DFT results

formula, case, functional, remark, "impurity segregation energy from substitutional solution in bulk ruthenium, energetically most favourable site (negative if bound) [eV]"
Mg at the (10-12)[1-210] symmetric tilt grain boundary of hcp Ru, 0.69 nm² per solute atom, PBEsol, the same calculation in r2SCAN missed its lab check, -0.62